First-principles data

We ran r2SCAN meta-GGA on oxygen trapped by the aluminum vacancy in AlNTi2 (No. 194) (nearest neighbors of O: 3 Ti) and found that its smallest ħω of the three localized O modes in a rigid host lattice is 50 meV, its second-lowest of the three local vibrational mode energies of O (host atoms fixed) is 50 meV and its energy of the highest of the three local vibrational modes of O in a frozen host lattice is 59 meV.

When O(i) migration in CZr (No. 225) (kick-out ground state O_C, highest-energy saddle point of three-dimensional diffusion, 1 C nearest neighbours) is calculated with r2SCAN meta-GGA, the lower vibrational energy ħω of O perpendicular to the migration path (host atoms fixed) is 88 meV and the higher vibrational energy ħω of O perpendicular to the migration path (host atoms fixed) is 97 meV.